We ran transition-state theory on optB88-vdW//r²SCAN+rVV10 (no better than guessing on published processes) on the initial uptake of tricarbonyl(trimethylenemethane)ruthenium after the inhibitor 3-hexyne (100 Pa; a full layer wherever it stays) on bare Ru(0001) versus amorphous SiO2 with 4.1 OH per nm² (precursor at 10 Pa) (remark: r2SCAN+rVV10 missed its lab check on sticking probabilities; first steps on ideal surfaces, not a film's selectivity; one patch of a glass that a learned potential made; the reference surface relaxed to a lower form; the slab has a lower form; this approach missed its lab check on selectivity; uptake on Ru(0001) is rough) and found that its log10(R_Ru(0001)/R_SiO₂) for uptake at 150 °C is -17.3.